Within RPBE, fcc Cu Σ7 (111) twist boundary with Ti (solute concentration per unit boundary area: 0.86 nm⁻²) (remark: the same calculation in r2SCAN missed its lab check) is found to have a most negative segregation energy among the sites, from the most stable site in bulk Cu (negative = attractive) of -0.17 eV.